Calculated properties

Crystal, System, Theory, Remark, "Surface relaxation of the metal-layer spacing d_1,2 compared with the bulk crystal (first layer outermost, mean of both surfaces) [%]", "Surface relaxation of the metal-layer spacing d_2,3 compared with the bulk crystal (first layer outermost, mean of both surfaces) [%]", "Surface relaxation of the metal-layer spacing d_3,4 compared with the bulk crystal (first layer outermost, mean of both surfaces) [%]", "Surface relaxation of the metal-layer spacing d_4,5 compared with the bulk crystal (first layer outermost, mean of both surfaces) [%]"
free-standing slab model of the (100) surface of polar orthorhombic Pmn2_1 HfO₂ containing 8 cation layers, "indexed on a 3.4 × 5.1 × 3.8 Å cell, with 2 H2O taken up on each face per 39 Å² cell", r2SCAN+rVV10, not checked against measurements, -4.8, 2.0, -1.3, 1.3